r2SCAN run on low-density a-InGaZnO₄ (ρ = 4.75 g/cm³), O atom (bonded to 2 In and 2 Zn; 3.57 Å from the defect) at interstitial H (charge -1; as H on metal; nearest metals In at 1.8 Å, Ga at 2.8 Å, In at 3.1 Å, In at 3.1 Å and Zn at 3.2 Å) (remark: not checked against measurements; a learned potential made the glass; usually not the lowest form at this charge; without the cell's charged background, about 0.2 eV higher per unit of positive charge; with the core hole its sign may differ) finished: initial-state O 1s binding-energy shift (relative to its element's mean in the defect-free film) = -0.52 eV, initial-state O 1s binding-energy shift (relative to the same atom without the defect) = -0.21 eV